| crystal | space group | case | functional | remark | result |
|---|---|---|---|---|---|
| amorphous In-Ga-Zn oxide (In:Ga:Zn = 1:3:2) | - | H atom (neighbours Ga at 1.58 Å (which has 4 O), Zn at 2.09 Å (4 O); nearest O at 2.66 and 2.70 Å) at an O vacancy holding one H (charge 0; as H on metal; the missing O was bonded to 1 Ga and 3 Zn; nearest metals Zn at 1.4 Å, Ga at 1.8 Å, Ga at 3.2 Å, Zn at 3.4 Å and Ga at 3.6 Å) | LAK on r2SCAN geometries | a learned potential made the glass; this form is never the stable one in HSE06 | local s spin magnetization inside the PAW sphere 0.000 electrons |
| isolated neutral Pd–Pd atom pair | - | most stable electronic state found, E = 0 for the dissociated atoms | scalar-relativistic r2SCAN | not checked against measurements | V(r = 0.8 Å) 570.7 eV; V(r = 0.9 Å) 341.3 eV; V(r = 1 Å) 212.1 eV; V(r = 1.1 Å) 135.4 eV; V(r = 1.2 Å) 86.59 eV; V(r = 1.3 Å) 55.23 eV |
| reaction WF2(OH)(g) + e⁻ → WF2⁺(g) + OH(g) + 2e⁻ | - | - | r2SCAN-D4//ωB97X-D3(BJ) | not checked against measurements; a ground state's spin is unsure | 0 K thermochemical threshold energy 12.86 eV |
| wurtzite-type AlN with calcium substituted on 8.33% and zirconium on 8.33% of the cation sites | - | film orientation (0001), -2% biaxial strain, Al40Ca4Zr4N48 simulation cell, one quasi-random structure | DFT (LDA) | the same calculation in HSE06 missed its lab check | computed E_g (counting any defect levels) 2.24 eV |
| decomposition of adsorbed Si(CH3)2(OC(CH3)(CHC(CH3)(O))) to adsorbed acetylacetonate and adsorbed Si(CH3)2 on Ru(0001) | - | acac: acetylacetonate | r2SCAN+rVV10//rev-vdW-DF2 | not checked against measurements | ΔE_rxn (species adsorbed separately) 0.05 eV |
| tetragonal HfO2 (P42/nmc) whose cation sites are 6.25% Gd and 6.25% Sc and whose O sites are 3.12% vacant for charge compensation | - | fully relaxed, single Hf28Gd2Sc2O62 SQS | DFT (LDA) | not checked against measurements; the tetragonal cell is distorted, and is tetragonal only on average | shortest cell edge in the pseudocubic setting 5.048 Å; intermediate-length cell edge in the pseudocubic setting 5.052 Å; longest pseudocubic lattice constant 5.073 Å |
| Pt(MeCp)Me3 adsorbed on Si(110), with one H on each top Si atom | - | molecular adsorbate, areal density 0.80 nm⁻² | RPBE-D3//r2SCAN+rVV10 | not checked against measurements | adsorption energy, negative when adsorption is favourable -0.49 eV |
| bare tungsten(110) | - | ZrCl4 adsorbed on a full inhibitor layer of butanethiol (bound by BuSH → C4H9* + S* + ½ H2; 2.7 per nm²), 1.48 nm² of surface per supercell | r2SCAN+rVV10 | - | d_min(Cl_molecule–W_surface) 2.55 Å; shortest Zr–S distance between the molecule and an inhibitor (Zr in the molecule, S in the inhibitor) 2.69 Å; z-position of the precursor Zr relative to the top heavy atom of the undisturbed layer -0.7 Å; net charge of the adsorbed molecule by Bader charge analysis -0.20 e |
| CaPb | P4/mmm | structure optimized with r2SCAN | r2SCAN + Boltzmann transport with a constant mean free path | this method missed its lab check; the lattice has imaginary phonons at 295 K in one or more functionals; the mean Hall coefficient's sign depends on the scattering that is assumed; so anisotropic that a polycrystal's value can lie far from the mean | normal Hall coefficient at 295 K (low field along a, negative for n-type conduction) 2.66 ×10⁻¹⁰ m³/C; initial slope dρ_H/dB of the ordinary Hall resistivity at 295 K for B ∥ c (negative if electron-like) -1.01 ×10⁻¹⁰ m³/C; directionally averaged low-field Hall coefficient R_0 at T = 295 K 1.44 ×10⁻¹⁰ m³/C |
| amorphous phase of In-Ga-Zn-O with 4:1:1 cation stoichiometry | - | In atom (with a share of the trapped electrons; neighbours O at 2.09, 2.18, 2.23 and 2.49 Å; nearest metal Zn at 3.06 Å; 1.69 Å from the defect) at an O vacancy (charge 0; the missing O was bonded to 3 In and 1 Zn; nearest metals In at 1.7 Å, In at 2.1 Å, Zn at 2.3 Å, In at 2.4 Å and Zn at 3.3 Å) | HSE06 ΔSCF on r2SCAN geometries | not checked against measurements; a learned potential made the glass; it may ionize in a larger cell | ΔE_B(In 3d) with respect to the pristine-film In average -0.61 eV |
| 4H-silicon carbide | P6_3mc | chromium replacing silicon, 4H polytype, charge 0, spin 1, on the quasi-cubic site of Si, about C3v symmetry, nucleus: Si with 4 C at 1.88 to 1.89 Å, 3.07 Å from the atom with the most spin, mean of 9 alike | PBEsol on HSE06 geometries | the isotropic part lacks core polarization | ²⁹Si Fermi contact term -17.7 MHz; ²⁹Si dipolar hyperfine coupling T (A∥ = a_iso + 2T) -1.17 MHz |
| amorphous Ga-Zn oxide (Ga:Zn = 5:1) | - | 12 Zn atoms, defect-free, quenched sample 2 | DFT-r2SCAN | not checked against measurements; a learned potential made the glass | site-to-site standard deviation of the initial-state zinc 1s core-level shift 0.24 eV; lowest Zn 1s core-electron binding energy (CEBE) shift from the site average in the initial-state picture -0.45 eV; ΔBE_max(Zn 1s) (initial-state approximation, referenced to the site average) 0.39 eV |
| ferroelectric lithium niobate | R3c | ruthenium in an interstitial position | r2SCAN with HSE06 band edges | a lower state may be missing; a further charge may be stable | lowest thermodynamically stable charge state 0.00 e |
| amorphous phase of In-Ga-Zn-O with 5:1:6 cation stoichiometry | - | Zn atom (bonded to 4 O; to 5 O without the defect; 3.64 Å from the defect) at an O vacancy holding two H (charge 0; as two H on metals; the missing O was bonded to 2 In and 1 Ga; nearest metals Ga at 1.8 Å, In at 2.1 Å, Zn at 3.0 Å, In at 3.2 Å and Zn at 3.4 Å) | DFT-r2SCAN | not checked against measurements; a learned potential made the glass; includes a lasting rearrangement of the glass; with the core hole its sign may differ | initial-state contribution to the Zn 1s binding energy shift from the average over Zn atoms in the defect-free film -0.13 eV; Zn 1s binding energy shift in the initial-state approximation, relative to the same atom without the defect -0.25 eV |
| adsorbed MoO3 on Mo(321) | - | - | r2SCAN+rVV10//rev-vdW-DF2 | the same calculation in rev-vdW-DF2 missed its lab check on binding energies | Gibbs adsorption energy within the harmonic approximation at 200 °C and 10 Pa -6.57 eV; Gibbs adsorption energy within the harmonic approximation at 300 °C and 10 Pa -6.29 eV; Gibbs adsorption energy within the harmonic approximation at 400 °C and 10 Pa -6.01 eV |
| Si3H8(a) → SiH3SiH2SiH2(a) + H(a) on CoSi(100)-Co/Si | - | - | rev-vdW-DF2 | not checked against measurements; an adsorbate has partly split | ΔE_rxn (species adsorbed separately) -0.32 eV |